Simulation summary

| Formula | Case | Method | Remark | ZPE correction to E_a,fwd with ordinary hydrogen (protium) [eV] | Zero-point energy correction to the forward activation energy, with deuterium [eV] | Zero-point correction to the reverse barrier with hydrogen [eV] | Zero-point contribution to the barrier of the back reaction with deuterium [eV] | Change in reaction energy due to zero-point energy, for hydrogen [eV] | ZPE(final state) − ZPE(initial state), D isotope [eV] |
|---|---|---|---|---|---|---|---|---|---|
| a Si dangling bond (backed by three Si) near the interface of HfO2 on Si(001) | 0.6 Å into the Si from interface 1, the upper (001) face of Si against HfO2, total charge 0, reaction: Si• + NH3 → Si-NH2 + H | r²SCAN | one path at one site in one model; the bonds that change differ from those named; the released atom ends up bonded, not free; the products have a lower arrangement; only H's modes are counted; not checked against measurements | -0.271 | -0.192 | -0.130 | -0.092 | -0.141 | -0.100 |